Simulation summary

Calculations on the band of the bend of GeH bonded to two Ge and Si (mixed with the bend of GeH bonded to Ge and two Si; 2 modes per cell) on Si0.5Ge0.5(100)-(2×1), with one H on each dimer atom (1.2 nm² cell) with PBEsol (remark: one random arrangement of the alloy) yield an intensity-weighted band center in the harmonic approximation of 535 cm-1. Calculations on the reaction Ta(CH3C(CH2)CH3)F4* → TaF4* + CH3C(CH2)CH3* on Al-terminated Al3Ta(110) with harmonic transition-state theory on RPBE//rev-vdW-DF2 (remark: the barrier may be too low, as DFT didn't follow the whole path) yield a log10 k_f(200 °C) in s⁻¹ of 3.9, a log10 k_f(300 °C) in s⁻¹ of 5.5, a log10 k_f(400 °C) in s⁻¹ of 6.7 and a log10 of the reverse rate coefficient in s⁻¹ per surface site at 300 °C, for unit coverages of the reacting species of 2.7. Calculations on an O atom (bonded to 1 In and 3 Ga; 2.95 Å from the defect) at an O vacancy (charge 0; the missing O was bonded to 1 In, 1 Ga and 1 Zn; nearest metals Ga at 1.6 Å, Zn at 1.6 Å, In at 2.0 Å, In at 3.5 Å and Ga at 3.6 Å) in amorphous In-Ga-Zn oxide (In:Ga:Zn = 2:1:2) with HSE06 on r2SCAN geometries (remark: such values missed their lab check; a learned potential made the glass) yield a C_Q(¹⁷O) of -2.35 MHz. With r2SCAN with HSE06 band edges, we obtain for a silicon atom occupying a phosphorus lattice site in cubic aluminum phosphide (remark: this method missed its lab check) a maximum stable charge state, q_max of 1 e and a lowest stable charge state q of -1 e. With RPBE, we obtain for the Σ65 (810)[001] symmetric tilt grain boundary in fcc Al (remark: not checked against measurements) a separation energy of 1.36 J/m2. Calculations on Al(C2H5)3 adsorbed on Al-terminated θ-CuAl2(001) precovered with 1.1 acac per nm² (1.83 nm² cell, acac: acetylacetonate) with r2SCAN+rVV10//rev-vdW-DF2 (remark: the same calculation in rev-vdW-DF2 missed its lab check on clean surfaces; the surface itself rearranges; it may split as it lands; the clean surface's cell may differ in width) yield a change in adsorbate binding energy from the clean surface (positive = weakened, negative = strengthened) of -0.24 eV. Calculations on the reaction O-H* + RuCp2 → O-Ru(C5H5)* + CpH (first ligand exchange) on hydroxylated m-HfO2(-111), OH_t = 2.3 nm⁻² and OH_br = 2.3 nm⁻² (t = terminal, br = bridging) (slab model with a 1.31 nm² lateral cell) with RPBE//r2SCAN+rVV10 (remark: not checked against measurements; the reference surface relaxed to a lower form) yield an energy of adsorption before reaction, with negative values for bound states of 0.28 eV, an E(separated products) − E(separated reactants) of 2.35 eV, an energy of the separated products relative to the separated reactants, at the best site found of 1.70 eV, an E_rxn with the gaseous product still adsorbed, relative to the separated reactants of 2.36 eV and an E_des of the gaseous product of -0.01 eV. Calculations on F_O in amorphous In-Zn oxide (In:Zn = 1:2) (charge -1, as a fluoride ion, with two electrons trapped near it, with F bonded to In at 2.21 Å, Zn at 2.40 Å, In at 2.41 Å) with r²SCAN (remark: a learned potential made the glass; in a larger cell the conduction band may take its electrons) yield a largest harmonic vibrational wavenumber with only the defect atoms free to move of 299 cm-1 and a Bader charge on that F atom of -0.82 e.